Compound; Case; Method; Remark; Result
the aqueous cleavage of the Ta-O bond of TaO(OH)2-OTaO(OH)2 (a cluster model of Ta2O5) by water; 3 further explicit waters, in pure water, hydrolysis; r2SCAN-D4/SMD//B3LYP-D4; "this method missed its lab check; the change with temperature is unreliable; the metal has fewer neighbors than in many solids, so may react far more easily than its film; the metal may hold too few waters; ωB97M-V's barriers on metals are below measured ones; forms with a further bridge, which can be much lower, were left out"; "log10 of the Eyring rate per bond in s⁻¹ (80 °C, in pure water) 4.7; log10 of the Eyring rate per bond in s⁻¹ (160 °C, in pure water) 6.1"
the aqueous cleavage of the In-As bond of InCl2(H2O)-AsH2 (a cluster model of InAs) by acid hydrolysis with H3O⁺; 3 further explicit waters, etchant at 1 mol/L, hydrolysis; ωB97M-V/SMD//B3LYP-D4; "this method missed its lab check; the metal has fewer neighbors than in many solids, so may react far more easily than its film; the metal may hold too few waters; ωB97M-V's barriers on metals are below measured ones"; log10 of the Eyring rate per bond in s⁻¹ (25 °C, 1 mol/L of etchant) 0.2
HF-induced Si-Cl cleavage in Si(SiH₃)₃-Cl (halogen-etched Si cluster model, aqueous); extra explicit waters: 2, etchant: 1 M, mechanism: associative; ωB97M-V/C-PCM//B3LYP-D4; "this method missed its lab check; the change with temperature is unreliable"; log10 of the Eyring rate per bond in s⁻¹ (80 °C, 1 mol/L of etchant) 0.2
aqueous-phase attack of the OH⁻ ion that cleaves the Si–N bond of SiF₃-N(SiH₃)₂ (a cluster representing silicon nitride); 1 extra explicit H2O, etchant concentration 1 mol/L, stepwise via adduct; ωB97M-V/C-PCM//B3LYP-D4; "this method missed its lab check; the change with temperature is unreliable; with so few waters the barrier may be far off; ωB97M-V's Si-N barriers are far below those from measured etch rates"; log10 of the Eyring rate per bond in s⁻¹ (80 °C, 1 mol/L of etchant) -1.8
wet-etch step in which aqueous F⁻ breaks the Y-O bond of the Y₂O₃ cluster model YF₂(H₂O)-OY(OH)₂(H₂O); with 3 extra explicit water molecules and 1 M etchant, route where the new group first attaches to the metal; ωB97M-V/C-PCM//B3LYP-D4; "this method missed its lab check; the change with temperature is unreliable; the metal has fewer neighbors than in many solids, so may react far more easily than its film; the metal may hold too few waters; ωB97M-V's barriers on metals are below measured ones; forms with a further bridge, which can be much lower, were left out"; log10 of the Eyring rate per bond in s⁻¹ (80 °C, 1 mol/L of etchant) 4.8
aqueous cleavage of the Si-O bond of Si(OH)-O at a corner of the cube Si8O12, whose other corners bear H (a cluster model of SiO2) by acid hydrolysis with H3O⁺; extra explicit waters: 3, etchant: 1 M, mechanism: associative; ωB97M-V/C-PCM//B3LYP-D4; "this method missed its lab check; the change with temperature is unreliable; probably too high, as the hydronium must stay beside the bond"; "log10 of the Eyring rate per bond in s⁻¹ (80 °C, 1 mol/L of etchant) -3.2; log10 of the Eyring rate per bond in s⁻¹ (160 °C, 1 mol/L of etchant) -1.9"
wet-etch step in which HF in water breaks the Ta-O bond of the Ta₂O₅ cluster model TaO(OH)₂-OTaO(OH)₂; with 3 extra explicit water molecules and 1 M etchant, route where the new group first attaches to the metal; LC-ωPBE-D3(BJ)/SMD//B3LYP-D4; "this method missed its lab check; the change with temperature is unreliable; the metal has fewer neighbors than in many solids, so may react far more easily than its film; the metal may hold too few waters; ωB97M-V's barriers on metals are below measured ones; forms with a further bridge, which can be much lower, were left out"; log10 of the Eyring rate per bond in s⁻¹ (80 °C, 1 mol/L of etchant) 2.0
the aqueous oxidation of the Si-Ge bond of SiH2-Ge on an edge of a ten-atom cage cut from silicon and capped with H, as on a (100) face, with Si elsewhere (a cluster model of SiGe) by HO2⁻; 3 further explicit waters, etchant at 1 mol/L, multistep oxidation; ωB97M-V/C-PCM//B3LYP-D4; "this method missed its lab check; the change with temperature is unreliable; ωB97M-V's barriers for Ge and SiGe are far above those from measured etch rates"; log10 of the Eyring rate per bond in s⁻¹ (80 °C, 1 mol/L of etchant) 5.4
wet-chemical oxidation of silicon by an aqueous HF/H₂O₂ mixture as modeled at the Si-Si bond of the SiH₂(OH)-SiH₃ cluster; 3 extra waters included explicitly, relative to the preassociated etchant at 1 M, multistep oxidation path; ωB97M-V/C-PCM//B3LYP-D4; "this method missed its lab check; the change with temperature is unreliable"; log10 of the Eyring rate per bond in s⁻¹ (80 °C, 1 mol/L of preassociated etchant) -4.3
the aqueous oxidation of the Si-Si bond of SiH2(OH)-SiH3 (a cluster model of silicon) by peracetic acid with HF; 3 further explicit waters, etchant at 1 mol/L, its parts already together, multistep oxidation; PBE0-D3(BJ)/SMD//B3LYP-D4; "this method missed its lab check; the change with temperature is unreliable"; log10 of the Eyring rate per bond in s⁻¹ (80 °C, 1 mol/L of preassociated etchant) 0.7
neutral Al–N bond hydrolysis in AlF₂(H₂O)–NHAl(OH)₂(H₂O) (AlN cluster model) in water; hydrolysis in pure H₂O, 3 explicit waters in addition to the reactants; r2SCAN-D4/SMD//B3LYP-D4; "this method missed its lab check; the change with temperature is unreliable; the metal has fewer neighbors than in many solids, so may react far more easily than its film; the metal may hold too few waters; ωB97M-V's barriers on metals are below measured ones; forms with a further bridge, which can be much lower, were left out"; "log10 of the Eyring rate per bond in s⁻¹ (80 °C, in pure water) 4.5; log10 of the Eyring rate per bond in s⁻¹ (160 °C, in pure water) 6.1"
Si–C bond breaking by HF molecules in aqueous solution for Si(OH)₃–C₆H₅, a cluster model of an unexposed or plasma-treated low-k dielectric film; 3 additional explicit water molecules, 1 M etchant, direct pathway without adduct formation; ωB97M-V/C-PCM//B3LYP-D4; "this method missed its lab check; the change with temperature is unreliable"; log10 of the Eyring rate per bond in s⁻¹ (80 °C, 1 mol/L of etchant) -8.4
scission of the Hf–O linkage in Hf(OH)₃–OY(OH)₂(H₂O) (cluster representing doped or mixed HfO₂) by H₂O₂ in water, with no O–O cleavage of the etchant; with 3 extra explicit water molecules and 1 M etchant, route where the new group first attaches to the metal; ωB97M-V/C-PCM//B3LYP-D4; "this method missed its lab check; the change with temperature is unreliable; the metal has fewer neighbors than in many solids, so may react far more easily than its film; the metal may hold too few waters; ωB97M-V's barriers on metals are below measured ones; forms with a further bridge, which can be much lower, were left out"; log10 of the Eyring rate per bond in s⁻¹ (80 °C, 1 mol/L of etchant) 2.9
cleavage of the In–P bond by aqueous OH⁻ in the In(OH)₂(H₂O)-PH₂ cluster model of InP; +1 explicit H2O, [etchant] = 1 M, hydrolytic route; DLPNO-CCSD(T)/CBS//B3LYP-D4 plus ωB97M-V/SMD solvation; "this method missed its lab check; the change with temperature is unreliable; the metal has fewer neighbors than in many solids, so may react far more easily than its film; the metal may hold too few waters; with so few waters the barrier may be far off; ωB97M-V's barriers on metals are below measured ones"; log10 of the Eyring rate per bond in s⁻¹ (80 °C, 1 mol/L of etchant) -2.7
aqueous cleavage of the Si-O bond of Si((CH2)3NH2)(OH)2-OSiH3 (a cluster model of a low-k film or a silane's monolayer) by water (helped by H3PO4); extra explicit waters: 3, etchant: 1 M, mechanism: associative; LC-ωPBE-D3(BJ)/SMD//B3LYP-D4; "this method missed its lab check; the change with temperature is unreliable"; "log10 of the Eyring rate per bond in s⁻¹ (80 °C, 1 mol/L of etchant) 3.1; log10 of the Eyring rate per bond in s⁻¹ (160 °C, 1 mol/L of etchant) 4.8"
Si-Si bond cleavage in SiH₂(SiH₃)-SiH₃ (a cluster model of silicon) by HF in aqueous solution; extra explicit waters: 2, etchant: 1 M, mechanism: associative; LC-ωPBE-D3(BJ)/SMD//B3LYP-D4; "this method missed its lab check; the change with temperature is unreliable"; log10 of the Eyring rate per bond in s⁻¹ (80 °C, 1 mol/L of etchant) -7.8
SiH(OH)₂-GeH₃ + ClO⁻ reaction in aqueous solution (Si–Ge bond oxidation, SiGe cluster model); 3 extra explicit H2O, [etchant] = 1 M, multistep oxidation pathway; LC-ωPBE-D3(BJ)/SMD//B3LYP-D4; "this method missed its lab check; the change with temperature is unreliable; only the oxidant's O transfer was searched, and its Cl transfer may be much faster; ωB97M-V's barriers for Ge and SiGe are far above those from measured etch rates"; log10 of the Eyring rate per bond in s⁻¹ (80 °C, 1 mol/L of etchant) 3.1
the aqueous cleavage of the Si-O bond of Si(OH)2F-OSiH3 (a cluster model of SiO2) by water; no further explicit waters, etchant at 1 mol/L, associative path; DLPNO-CCSD(T)/CBS//B3LYP-D4 plus ωB97M-V/SMD solvation; "this method missed its lab check; the change with temperature is unreliable"; "log10 of the Eyring rate per bond in s⁻¹ (80 °C, in pure water) -8.1; log10 of the Eyring rate per bond in s⁻¹ (160 °C, in pure water) -5.2"
Si-C scission of SiF₃-CH₂OH by HF₂⁻ in water, modelling a low-k film before or after plasma exposure; extra explicit waters: 3, etchant: 1 M, mechanism: associative; ωB97M-V/C-PCM//B3LYP-D4; "this method missed its lab check; the change with temperature is unreliable"; log10 of the Eyring rate per bond in s⁻¹ (80 °C, 1 mol/L of etchant) -3.1
aqueous cleavage of the Si-O bond of Si(OH)3-OGe(OH)3 (a cluster model of SiGe's oxide) by HO2⁻ (keeping its O-O bond); extra explicit waters: 3, etchant: 1 M, mechanism: associative; LC-ωPBE-D3(BJ)/SMD//B3LYP-D4; "this method missed its lab check; the change with temperature is unreliable"; log10 of the Eyring rate per bond in s⁻¹ (80 °C, 1 mol/L of etchant) 4.3
Ge–H oxidation in Ge(GeH₃)(SiH₃)₂–H (SiGe model cluster) by HO₂⁻(aq); concerted oxidation with 3 additional explicit waters, etchant concentration 1 mol L⁻¹; LC-ωPBE-D3(BJ)/SMD//B3LYP-D4; "this method missed its lab check; the change with temperature is unreliable; ωB97M-V's barriers for Ge and SiGe are far above those from measured etch rates"; log10 of the Eyring rate per bond in s⁻¹ (80 °C, 1 mol/L of etchant) -11.0
Zr–O bond scission in Zr(OH)₃-OZr(OH)₃, a molecular model of ZrO₂, via acidic hydrolysis with H₃O⁺ in water; 4 additional explicit water molecules, 1 M etchant, hydrolysis; r2SCAN-D4/SMD//B3LYP-D4; "this method missed its lab check; the change with temperature is unreliable; the metal has fewer neighbors than in many solids, so may react far more easily than its film; the metal may hold too few waters; ωB97M-V's barriers on metals are below measured ones; forms with a further bridge, which can be much lower, were left out"; "log10 of the Eyring rate per bond in s⁻¹ (80 °C, 1 mol/L of etchant) 5.7; log10 of the Eyring rate per bond in s⁻¹ (160 °C, 1 mol/L of etchant) 6.9"
splitting of the silicon model compound SiH(SiH₃)₂-SiH₃ at the Si-Si bond by the OH⁻ anion in water; 1 extra explicit H2O, etchant concentration 1 mol/L, stepwise via adduct; r2SCAN-D4/SMD//B3LYP-D4; "this method missed its lab check; the change with temperature is unreliable; with so few waters the barrier may be far off"; log10 of the Eyring rate per bond in s⁻¹ (80 °C, 1 mol/L of etchant) 6.6
In–P bond oxidation in In(OH)₂(H₂O)-PH₂ (InP cluster model) by aqueous H₂O₂; 1 further explicit water, etchant at 1 mol/L, multistep oxidation; PBE0-D3(BJ)/SMD//B3LYP-D4; "this method missed its lab check; the change with temperature is unreliable; the metal has fewer neighbors than in many solids, so may react far more easily than its film; the metal may hold too few waters; ωB97M-V's barriers on metals are below measured ones"; log10 of the Eyring rate per bond in s⁻¹ (80 °C, 1 mol/L of etchant) -3.1
hydrolysis of B-N in B(OH)₂-NHBH₂ (boron nitride cluster model) in aqueous solution; associative pathway in pure water, 3 extra explicit H2O; ωB97M-V/C-PCM//B3LYP-D4; "this method missed its lab check; a lower path may exist"; log10 of the Eyring rate per bond in s⁻¹ (25 °C, in pure water) -7.5
wet-etch step in which H₃PO₄ in water breaks the Ga-P bond of the GaP cluster model Ga(OH)₂(H₂O)-PH₂; with 6 extra explicit water molecules and 1 M etchant, route where the new group first attaches to the metal; ωB97M-V/C-PCM//B3LYP-D4; "this method missed its lab check; the change with temperature is unreliable; the metal has fewer neighbors than in many solids, so may react far more easily than its film; the metal may hold too few waters; ωB97M-V's barriers on metals are below measured ones"; "log10 of the Eyring rate per bond in s⁻¹ (80 °C, 1 mol/L of etchant) 1.7; log10 of the Eyring rate per bond in s⁻¹ (160 °C, 1 mol/L of etchant) 3.7"
aqueous cleavage of the Si-O bond of SiF-O at a corner of the prism Si6O9, on the edge between its two triangles, whose other corners bear H (a cluster model of SiO2) by OH⁻; extra explicit waters: 3, etchant: 1 M, mechanism: associative; ωB97M-V/C-PCM//B3LYP-D4; "this method missed its lab check; the change with temperature is unreliable"; log10 of the Eyring rate per bond in s⁻¹ (80 °C, 1 mol/L of etchant) 4.2
cleavage of the Ge–O bond by aqueous OH⁻ in the Ge(OGeH₃)₂(OH)-OGeH₃ cluster model of GeO₂; extra explicit waters: 3, etchant: 1 M, mechanism: associative; LC-ωPBE-D3(BJ)/SMD//B3LYP-D4; "this method missed its lab check; the change with temperature is unreliable"; log10 of the Eyring rate per bond in s⁻¹ (80 °C, 1 mol/L of etchant) 4.3
water-only wet etch step on an oxidized Ti nitride surface (cluster TiF₃-NHTi(OH)₃, Ti-N bond hydrolyzed); hydrolysis in pure H₂O, 3 explicit waters in addition to the reactants; r2SCAN-D4/SMD//B3LYP-D4; "this method missed its lab check; the change with temperature is unreliable; the metal has fewer neighbors than in many solids, so may react far more easily than its film; the metal may hold too few waters; ωB97M-V's barriers on metals are below measured ones; forms with a further bridge, which can be much lower, were left out"; "log10 of the Eyring rate per bond in s⁻¹ (80 °C, in pure water) 8.5; log10 of the Eyring rate per bond in s⁻¹ (160 °C, in pure water) 9.5"
aqueous-phase reaction Si(GeH₃)₃-OH + OH⁻ breaking the Si-O bond (cluster model of SiGe); extra explicit waters: 3, etchant: 1 M, mechanism: associative; LC-ωPBE-D3(BJ)/SMD//B3LYP-D4; "this method missed its lab check; the change with temperature is unreliable"; log10 of the Eyring rate per bond in s⁻¹ (80 °C, 1 mol/L of etchant) 3.9
reaction in which aqueous acid, as H₃O⁺, hydrolyzes the Zr–N bond of a ZrF₃-NH₂ cluster mimicking an oxidized zirconium nitride surface; 3 additional explicit water molecules, 1 M etchant, hydrolysis; r2SCAN-D4/SMD//B3LYP-D4; "this method missed its lab check; the change with temperature is unreliable; the metal has fewer neighbors than in many solids, so may react far more easily than its film; the metal may hold too few waters; ωB97M-V's barriers on metals are below measured ones"; "log10 of the Eyring rate per bond in s⁻¹ (80 °C, 1 mol/L of etchant) 6.1; log10 of the Eyring rate per bond in s⁻¹ (160 °C, 1 mol/L of etchant) 7.5"
Ge–Si bond oxidation in Ge(SiH₃)(OH)₂-SiH₃ (SiGe cluster model) by aqueous H₂O₂; 6 extra explicit H2O, [etchant] = 1 M, multistep oxidation pathway; ωB97M-V/C-PCM//B3LYP-D4; "this method missed its lab check; the change with temperature is unreliable; ωB97M-V's barriers for Ge and SiGe are far above those from measured etch rates"; log10 of the Eyring rate per bond in s⁻¹ (80 °C, 1 mol/L of etchant) -2.4